According to HSE06 ΔSCF on r2SCAN geometries, a N substitutional on O complexed with H at an interstitial site in alpha-quartz SiO2 (charge 0, atom: Si with 3 O at 1.62 Å and 1 N at 1.69 Å, 1.7 Å from the defect) (remark: such values missed their lab check; the frozen core may make Si's shifts 10 to 20% too large) has a Si 2p core-level shift relative to the perfect crystal of -0.46 eV.
According to DD-RSH-CAM, a Li substitutional on Ga in rhombohedral ZnInGaO4 (R3m) has a lowest thermodynamically stable charge state of -2 e.